{"formula": "TiAl", "sg": "P4/mmm", "case": "interstitial P, most stable site, P next to 4 Ti and 2 Al", "xc": "DFT-r2SCAN", "remark": "run without spin, though r2SCAN would give the crystal moments", "shortest P-Ti distance [Å]": 2.26, "shortest P-Al distance [Å]": 2.28, "distance of P from the nearest ideal Ti site [Å]": 1.99}